Computed values

Compound & Case & Functional & Remark & Activation barrier (from the adsorbed state) [eV] & Transition-state energy (relative to the separated reactants) [eV] & Reverse barrier (from the adsorbed products) [eV] & Overall barrier (largest rise from any state to a later one, desorption included) [eV] \\
\hline
hydroxylated α-cristobalite SiO2(101) (single silanols, 4.9 OH/nm²) & reaction O-Ge(OMe)3* + Te(SiMe3)2 → O-Ge(OMe)2(Te(SiMe3))* + SiMe3(OMe) (ligand swap with a co-reactant; following O-H* + Ge(OMe)4 → O-Ge(OMe)3* + MeOH; the grafted Ge is bonded to one O of the surface), A_cell = 1.63 nm² & rev-vdW-DF2//r2SCAN+rVV10 & not checked against measurements; a higher saddle may lie on the way & 0.78 & 0.02 & 1.63 & 0.78 \\